LiCoN in #62 by r²SCAN -> bulk modulus B_0 68 GPa